Calculated properties

| formula | space group | theory | remark | mixing enthalpy with respect to Pm3̄m CsPbBr₃ and Pm3̄m CsPbI₃ [meV per atom] |
|---|---|---|---|---|
| Pb₂Cs₂IBr₅ | I4/mmm, tetragonal | PBE+D3(BJ) | doubtful: it includes the strain energy of another functional's geometry | 3.372 |